{"formula": "MoP", "sg": "P-6m2", "case": "interstitial C, under 1 bar each of CH4 and H2, if no compound forms", "xc": "PBEsol on rescaled r2SCAN geometries", "remark": "not checked against measurements", "log10 of the solubility in C atoms per host atom (100 °C)": -58.6, "log10 of the solubility in C atoms per host atom (400 °C)": -30.2, "log10 of the solubility in C atoms per host atom (800 °C)": -16.8}
{"formula": "ruthenium metal (Ru)", "sg": "P63/mmc", "case": "brittle cleavage along a (0001) sheet of Co solutes occupying Ru lattice sites, 7.9 Co atoms/nm² (1 per 2 primitive surface cells), charge-neutral supercell, cleaved between atomic layers 2.13 Å apart", "xc": "r²SCAN", "largest atomic magnetic moment (at a rigid opening of 0.25 Å) [μB]": 1.86, "largest atomic magnetic moment (at a rigid opening of 0.45 Å) [μB]": 1.95, "largest atomic magnetic moment (at a rigid opening of 0.57 Å) [μB]": 1.98, "largest atomic magnetic moment (at a rigid opening of 0.65 Å) [μB]": 2.00, "largest atomic magnetic moment (at a rigid opening of 0.9 Å) [μB]": 2.03, "largest atomic magnetic moment (at a rigid opening of 1.4 Å) [μB]": 2.03}
{"formula": "SiMe3(NHSiMe3) adsorbed on bare monoclinic HfO2(001)", "case": "molecular adsorption, coverage 0.95 nm⁻²", "xc": "ωB97M-V//r2SCAN+rVV10", "remark": "not checked against measurements; the surface is metastable, as it has a lower form; at best metastable, as a reacted form is lower in r2SCAN+rVV10; a bond of the surface opens", "adsorption energy (negative if bound) [eV]": -1.56}
{"formula": "the reaction Ni(Me-amd)2* + H* → Ni(Me-amd)* + HMe-amd* on Al-terminated Ni2Al3(10-11)", "case": "HMe-amd: N,N'-dimethylacetamidine, Me-amd: N,N'-dimethylacetamidinate", "xc": "harmonic transition-state theory on optB88-vdW//rev-vdW-DF2", "remark": "the same calculation in rev-vdW-DF2 missed its lab check on barriers; the saddle is only one stage's, and another may be higher; a lower path, on which other bonds change too, may exist; the barrier may be far too high, as the path may not begin at the reactant's lowest pose; DFT didn't follow the whole path", "log10 of the forward rate constant in s⁻¹ (200 °C, per site at unit coverages)": -3.7, "log10 of the forward rate constant in s⁻¹ (300 °C, per site at unit coverages)": -0.9, "log10 of the forward rate constant in s⁻¹ (400 °C, per site at unit coverages)": 1.0, "log10 of the backward rate constant in s⁻¹ (300 °C, per site at unit coverages)": -3.6}
{"formula": "monoclinic ZrO2", "sg": "P21/c", "case": "C on O's site next to Si on Zr's site, charge -1, spin 1/2, on the O site with 4 Zr at a mean 2.21 Å, about C1 symmetry, nucleus: O with 3 Zr at 2.04 to 2.17 Å, 3.12 Å from the atom with the most spin", "xc": "HSE06", "remark": "this charge is never the stable one", "isotropic ¹⁷O hyperfine coupling a [MHz]": -6.66, "axial ¹⁷O hyperfine coupling b (A∥ = a + 2b) [MHz]": -3.07, "quadrupole coupling eQVzz/h of ¹⁷O [MHz]": -0.81, "field-gradient asymmetry η": 0.37, "net spin on the atom (in its Voronoi cell) [electrons]": 0.024, "net s spin on the atom (in its PAW sphere) [electrons]": 0.001}
{"formula": "otherwise hydrogen-terminated 4H-SiC(11-20) surface", "case": "reaction F* + H* → HF(g) (recombinative desorption) at two bonded surface atoms (Si-F and C-H), simulation cell of area 1.07 nm²", "xc": "HSE06-D3(BJ)//r2SCAN+rVV10 with a ωB97M-V cluster correction", "remark": "r2SCAN+rVV10 missed its lab check on barriers", "activation barrier [eV]": 4.01, "reverse barrier (from the adsorbed products) [eV]": 0.02, "overall barrier (largest rise from any state to a later one, desorption included) [eV]": 4.55}
{"formula": "a-SiO2 with free OH at 1.4 per nm²", "case": "reaction Si* + 4 CF3COOH(g) → Si vacancy holding 4 H + Si(CF3COO)4(g) at a top Si atom (originally bonded to 4 O), cell area 1.45 nm²", "xc": "r2SCAN+rVV10", "remark": "this method missed its lab check on which materials etch; a state may be metastable; another Si also takes a fifth neighbour, which the equation doesn't show; one patch of a glass that a learned potential made; the site is in a strained three-membered ring; the surface is metastable, as it has a lower form", "overall reaction energy per atom removed [eV]": -1.53}
{"formula": "Ge monovacancy in the vicinity of the Si0.5Ge0.5(001)/SiO2 interface with Si0.5Ge0.5 epitaxially strained to Si", "case": "4.9 Å into the Si0.5Ge0.5 from interface 2, site bonded to 2 Ge and 2 Si, Fermi level set to the Si0.5Ge0.5 valence-band maximum, relative to Ge", "xc": "HSE06", "remark": "one site in one model; not checked against measurements", "formation energy (charge 0) [eV]": 3.28, "formation energy (charge -3) [eV]": 5.21}
{"formula": "the aqueous cleavage of the Si-Si bond of Si(OH)3-SiH2F (a cluster model of silicon) by OH⁻", "case": "3 further explicit waters, etchant at 1 mol/L, associative path", "xc": "LC-ωPBE-D3(BJ)/SMD//B3LYP-D4", "remark": "this method missed its lab check", "Gibbs energy barrier at 25 °C (largest rise from the reactants or any minimum reached first) [kJ/mol]": 52.2, "log10 of the Eyring rate per bond in s⁻¹ (25 °C, 1 mol/L of etchant)": 3.6}
{"formula": "non-crystalline In–Ga–Zn oxide with [In]:[Ga]:[Zn] = 4:1:1", "case": "H atom (of a hydroxyl; nearest O at 0.973 and 2.21 Å; its O has Zn at 2.10 Å (which has 4 O), In at 2.25 Å (5 O), In at 2.28 Å (6 O)) at interstitial H (charge -1; as a hydroxyl; nearest metals Zn at 2.3 Å, In at 2.6 Å, In at 2.6 Å, Zn at 2.9 Å and In at 3.0 Å)", "xc": "r²SCAN", "remark": "such values missed their lab check, which had only other elements; a learned potential made the glass; it may ionize in a larger cell; metals trap two of the electrons, and in HSE06 such forms are almost never as stable as charge +1", "quadrupole coupling C_Q of ²H [MHz]": 0.284, "field-gradient asymmetry η": 0.03}
{"formula": "IrAl", "sg": "Pm-3m", "case": "osmium incorporated on the aluminum sublattice", "xc": "PBEsol on r2SCAN geometries", "remark": "not checked against measurements", "solution energy (against bulk Os and bulk Al) [eV]": 4.79}
{"formula": "sinoite (disilicon dinitride oxide)", "case": "cobalt incorporated on the silicon sublattice, overall spin moment 4 μB when the defect charge is -1, 3 μB when it is -2", "xc": "HSE06", "remark": "such barriers missed their lab check, and real ones can be far lower", "classical capture barrier from the configuration-coordinate curves (electron capture at charge -1) [eV]": 2.01, "Marcus capture barrier (electron capture at charge -1) [eV]": 1.77}
{"formula": "Si(110), with one H on each top Si atom", "case": "etch step (*Si)(*SiH)SiBr2 + Br2(g) → (*SiH)SiBr3 + *SiBr (Br2 breaking the Si-Si back bond; once the site has reacted with 1 HBr), 1.25 nm² cell", "xc": "r2SCAN+rVV10", "length of the new Si-Br bond in the product (shorter of two) [Å]": 2.22, "length of the new Si-Br bond in the product (longer of two) [Å]": 2.26}
{"formula": "reaction MoCp(CO)2(NO)* → MoCp(CO)2* + NO* on Mo(110) precovered with 6.8 O per nm²", "case": "A = 1.75 nm²", "xc": "RPBE//rev-vdW-DF2", "remark": "only an estimate, as no saddle converged", "energy of the transition state relative to the gas-phase reactant [eV]": -1.50, "energy of the transition state less that on the clean surface, both relative to the gas [eV]": 1.46}
{"formula": "crystalline SnF4", "sg": "I4/mmm", "case": "etch reaction SnF4(s) + 2 C2H6(g) → SnF2(C2H5)2(g) + 2 HF(g)", "xc": "rev-vdW-DF2//r2SCAN+rVV10", "remark": "only r2SCAN+rVV10 has a lab check's verdict", "overall reaction energy per atom removed [eV]": 2.36}
{"formula": "vapor-phase conversion of BBr3 and SiH2I2 into BBr2I and SiH2BrI by exchange of ligands", "xc": "PBE0-D3(BJ)//ωB97X-D3(BJ)", "remark": "not checked against measurements", "reaction enthalpy at 298 K [kJ/mol]": 7.1}